Calculated properties

cubic PdIrSc$_{2}$ [No. 225] was studied in r²SCAN, where its Sc-3d N(E$_{F}$) per eV per Sc atom equals 0.42, its Ir-5d N(E$_{F}$) per eV per Ir atom equals 0.23 and its Pd-4d N(E$_{F}$) per eV per Pd atom equals 0.23. Within r2SCAN+rVV10, SrPtBi2 [Cmcm] is found to have a Sr-4d N(E$_{F}$) per eV per Sr atom of 0.20, a Pt-5d N(E$_{F}$) per eV per Pt atom of 0.24, a Bi-6s N(E$_{F}$) per eV per Bi atom of 0.035 and a Bi-6p N(E$_{F}$) per eV per Bi atom of 0.33. tetragonal AlPt$_{9}$Hf$_{2}$ [No. 123] was studied in r²SCAN, where its Hf-5d N(E$_{F}$) per eV per Hf atom equals 0.062, its Pt-5d N(E$_{F}$) per eV per Pt atom equals 0.39 and its Al-3p N(E$_{F}$) per eV per Al atom equals 0.061. Within r2SCAN+U+rVV10, Sr3Pb3Cu3O8Cl [Pm] is found to have a Sr-4d N(E$_{F}$) per eV per Sr atom of 0.002, a Pb-6s N(E$_{F}$) per eV per Pb atom of 0.002, a Pb-6p N(E$_{F}$) per eV per Pb atom of 0.010, a Cu-3d N(E$_{F}$) per eV per Cu atom of 0.14, an O-2p N(E$_{F}$) per eV per O atom of 0.058 and a Cl-3p N(E$_{F}$) per eV per Cl atom of 0.007. orthorhombic NbLaN$_{2}$ [No. 62] was studied in r²SCAN, where its La-5d N(E$_{F}$) per eV per La atom equals 0.21, its La-4f N(E$_{F}$) per eV per La atom equals 0.085, its Nb-4d N(E$_{F}$) per eV per Nb atom equals 0.69 and its N-2p N(E$_{F}$) per eV per N atom equals 0.10. hexagonal ZnRh$_{3}$CaSi [No. 187] was studied in r²SCAN, where its Ca-3d N(E$_{F}$) per eV per Ca atom equals 0.17, its Rh-4d N(E$_{F}$) per eV per Rh atom equals 0.49, its Zn-3d N(E$_{F}$) per eV per Zn atom equals 0.017 and its Si-3p N(E$_{F}$) per eV per Si atom equals 0.29. ZrTi2NiPd3As4 [Pm] was studied in r²SCAN, where its Zr-4d N(E$_{F}$) per eV per Zr atom equals 0.26, its Ti-3d N(E$_{F}$) per eV per Ti atom equals 0.46, its Ni-3d N(E$_{F}$) per eV per Ni atom equals 0.21, its Pd-4d N(E$_{F}$) per eV per Pd atom equals 0.072, its As-4s N(E$_{F}$) per eV per As atom equals 0.004 and its As-4p N(E$_{F}$) per eV per As atom equals 0.073. Ti2Ni-type PdMg$_{2}$ was studied in r²SCAN, where its Pd-4d N(E$_{F}$) per eV per Pd atom equals 0.13. Within r²SCAN, rhombohedral V$_{9}$Ti$_{4}$ [No. 166] is found to have a Ti-3d N(E$_{F}$) per eV per Ti atom of 1.47 and a V-3d N(E$_{F}$) per eV per V atom of 1.30. Within r²SCAN, tetragonal Cr$_{2}$CaAs$_{2}$ [No. 139] is found to have a Ca-3d N(E$_{F}$) per eV per Ca atom of 0.12, a Cr-3d N(E$_{F}$) per eV per Cr atom of 0.75, an As-4s N(E$_{F}$) per eV per As atom of 0.029 and an As-4p N(E$_{F}$) per eV per As atom of 0.31. tetragonal Au$_{3}$MgSr$_{2}$As$_{4}$ [No. 115] was studied in r²SCAN, where its Sr-4d N(E$_{F}$) per eV per Sr atom equals 0.073, its Au-5d N(E$_{F}$) per eV per Au atom equals 0.064, its As-4s N(E$_{F}$) per eV per As atom equals 0.024 and its As-4p N(E$_{F}$) per eV per As atom equals 0.22. Within r²SCAN, TaRh2Pt [P4/mmm] is found to have a Ta-5d N(E$_{F}$) per eV per Ta atom of 0.16, a Rh-4d N(E$_{F}$) per eV per Rh atom of 0.93 and a Pt-5d N(E$_{F}$) per eV per Pt atom of 0.60.